Calculated properties

When one Na atom on free-standing monolayer 1T-PtSe2 with one Pt vacancy (at the transition state for passing through) is calculated with r2SCAN+rVV10, the sheet deformation energy is 1.38 eV.
We ran r2SCAN+rVV10 on single Fe atom on free-standing graphene with a six-atom vacancy (one ring removed) whose 6 edge atoms are each terminated by one F (at the top of the penetration barrier) and found that its sheet deformation energy is 1.99 eV.